We ran WC on V5RuGe2 (space group P-4m2) (uniaxially strained by -0.8% along [100]) and found that its density of electronic states g(E) within roughly 0.2 eV on either side of the Fermi level is 0.557 states/eV per atom.
We ran OFR2 on Pd5SnTe2 (space group I4/mmm) ((001) plane strained biaxially by +2%, remaining dimensions unchanged) and found that its density of electronic states g(E) within roughly 0.2 eV on either side of the Fermi level is 0.473 states/eV per atom.
When Pd2Au3AgIn3 (space group P-62m) (at 10 GPa) is calculated with r²SCAN+rVV10, the density of electronic states g(E) within roughly 0.2 eV on either side of the Fermi level is 0.279 states/eV per atom.
We ran BEEF-vdW on TiPtAg2 (space group P2_1/m) (cell parameters taken from TiPtCo2) and found that its density of electronic states g(E) within roughly 0.2 eV on either side of the Fermi level is 0.574 states/eV per atom.
We ran PBEsol on MnFeCo3Ni3 (space group P4mm) (ε_biax = +1.2% in the (001) plane) and found that its density of electronic states g(E) within roughly 0.2 eV on either side of the Fermi level is 1.181 states/eV per atom, its spin polarisation of the electronic states near the Fermi level is -3.13 %, its maximum site-projected spin moment is 2.651 Bohr magnetons, its strain energy is 2.017 meV/atom and its average in-plane normal stress (+ tensile, − compressive) is 2.912 GPa.
We ran r2SCAN on YCuGe (space group P-6m2) (remark: doubtful: it relaxed to a cell whose proportions differ from the given one's by over 8%) and found that its density of electronic states g(E) within roughly 0.2 eV on either side of the Fermi level is 0.560 states/eV per atom and its ⟨vF⟩ is 4.315 10⁵ m/s.
We ran SCAN on BAl3N3Sb (space group P3m1) and found that its density of electronic states g(E) within roughly 0.2 eV on either side of the Fermi level is 0.153 states/eV per atom.
We ran PBEsol on Pt2AuCu2Pd3 (space group C2/m) (+3.6% [010] uniaxial strain, lateral dimensions fixed) and found that its density of electronic states g(E) within roughly 0.2 eV on either side of the Fermi level is 0.864 states/eV per atom, its strain energy is 13.67 meV/atom and its uniaxial tensile stress (negative in compression) is 8.533 GPa.
When YRu (space group Pm-3m) (-2.25% [111] uniaxial strain, lateral dimensions fixed) is calculated with MN12-SX, the density of electronic states g(E) within roughly 0.2 eV on either side of the Fermi level is 0.443 states/eV per atom and the ⟨vF⟩ is 10.08 10⁵ m/s.
When W2RuPd2Si4 (space group P3m1) is calculated with r2SCAN, the density of electronic states g(E) within roughly 0.2 eV on either side of the Fermi level is 0.367 states/eV per atom, the isotropic shear modulus μ (Hill approximation) is 50.59 GPa, the modulus of elasticity (Hill average) is 138.2 GPa, the elastic stiffness c11 is 250.4 GPa, the elastic stiffness c12 is 150.8 GPa and the elastic stiffness c13 is 125.0 GPa.
When Sc4O3 (space group I4/mmm) (on the lattice of Y4O3) is calculated with PBEsol, the density of electronic states g(E) within roughly 0.2 eV on either side of the Fermi level is 0.809 states/eV per atom.
We ran r2SCAN on Sc4SbS3 (space group I4/mmm) and found that its density of electronic states g(E) within roughly 0.2 eV on either side of the Fermi level is 0.489 states/eV per atom.
We ran rMS-RPBEl on Zr2Ag2Mg3Sn (space group Fmmm) and found that its density of electronic states g(E) within roughly 0.2 eV on either side of the Fermi level is 0.602 states/eV per atom.
We ran rev-vdW-DF2 on NbVI6 (space group P-31m) (-0.75% uniaxial strain along [11-20]) and found that its density of electronic states g(E) within roughly 0.2 eV on either side of the Fermi level is 0.644 states/eV per atom, its spin polarisation of the electronic states near the Fermi level is 70.97 % and its maximum site-projected spin moment is 2.111 Bohr magnetons.
When SrY3Mg4 (space group P4/mmm) is calculated with HSE06, the density of electronic states g(E) within roughly 0.2 eV on either side of the Fermi level is 0.874 states/eV per atom, the isotropic shear modulus μ (Hill approximation) is 20.87 GPa, the modulus of elasticity (Hill average) is 52.52 GPa, the elastic stiffness c11 is 83.11 GPa, the elastic stiffness c12 is -1.03 GPa and the elastic stiffness c13 is 28.90 GPa.
When Hf6NO (space group R-3) (at 1.5 gigapascals) is calculated with optB88-vdW, the density of electronic states g(E) within roughly 0.2 eV on either side of the Fermi level is 0.520 states/eV per atom.
We ran vdW-DF-cx on PdAu4 (space group Immm) and found that its density of electronic states g(E) within roughly 0.2 eV on either side of the Fermi level is 0.347 states/eV per atom.
When Ti3Mo2Al (space group P4/mmm) (at 4 gigapascals) is calculated with LDA, the density of electronic states g(E) within roughly 0.2 eV on either side of the Fermi level is 0.998 states/eV per atom.
When MoZn2 (space group Cmcm) is calculated with r2SCAN, the density of electronic states g(E) within roughly 0.2 eV on either side of the Fermi level is 0.416 states/eV per atom.
We ran PBEsol on ScPd2Li (space group Fm-3m) and found that its density of electronic states g(E) within roughly 0.2 eV on either side of the Fermi level is 0.500 states/eV per atom and its ⟨vF⟩ is 5.225 10⁵ m/s.
When ZrTi2C3 (space group Immm) (strained +3.6% in shear between [100] and [001]) is calculated with r2SCAN, the density of electronic states g(E) within roughly 0.2 eV on either side of the Fermi level is 0.132 states/eV per atom, the strain energy is 8.421 meV/atom and the shearing stress is 6.738 GPa.
We ran PBEsol on rock salt CdO (-4.5% [001] uniaxial strain, lateral dimensions fixed) and found that its density of electronic states g(E) within roughly 0.2 eV on either side of the Fermi level is 0.131 states/eV per atom, its strain energy is 20.86 meV/atom and its uniaxial tensile stress (negative in compression) is -12.63 GPa.
When RuNi5 (space group Amm2) is calculated with LDA, the density of electronic states g(E) within roughly 0.2 eV on either side of the Fermi level is 1.832 states/eV per atom, the spin polarisation of the electronic states near the Fermi level is -42.14 % and the maximum site-projected spin moment is 0.692 Bohr magnetons.
When NbPt2Ni (space group I4/mmm) is calculated with PBEsol+SOC, the density of electronic states g(E) within roughly 0.2 eV on either side of the Fermi level is 0.494 states/eV per atom.
When LiRhSi2 (space group P2_1/m) (cell parameters taken from MgRhSi2) is calculated with HSE06, the density of electronic states g(E) within roughly 0.2 eV on either side of the Fermi level is 0.260 states/eV per atom.
When Zr2TiSe3Te3 (space group P3m1) (at 4.5 GPa) is calculated with HSE03, the density of electronic states g(E) within roughly 0.2 eV on either side of the Fermi level is 0.216 states/eV per atom.
When CuZrN2 (space group P3m1) is calculated with vdW-DF3-opt1, the density of electronic states g(E) within roughly 0.2 eV on either side of the Fermi level is 0.938 states/eV per atom and the ⟨vF⟩ is 2.459 10⁵ m/s.
When CoCu2Pt2Pd4 (space group Imm2) is calculated with r2SCAN, the density of electronic states g(E) within roughly 0.2 eV on either side of the Fermi level is 0.704 states/eV per atom, the spin polarisation of the electronic states near the Fermi level is -27.00 % and the maximum site-projected spin moment is 2.211 Bohr magnetons.
We ran v2-sregTM on Ir3Se2Te4 (space group C2/m) (uniaxially strained by -0.75% along [100]) and found that its density of electronic states g(E) within roughly 0.2 eV on either side of the Fermi level is 0.183 states/eV per atom.
When Al5N3PAs (space group R3m) is calculated with LDA, the density of electronic states g(E) within roughly 0.2 eV on either side of the Fermi level is 0.132 states/eV per atom.
We ran LDA on Sr2Pt3AuSn4 (space group P-4m2) (remark: doubtful) and found that its density of electronic states g(E) within roughly 0.2 eV on either side of the Fermi level is 0.424 states/eV per atom.
We ran PBEsol on YZn3Al2 (space group Cmmm) and found that its density of electronic states g(E) within roughly 0.2 eV on either side of the Fermi level is 0.453 states/eV per atom.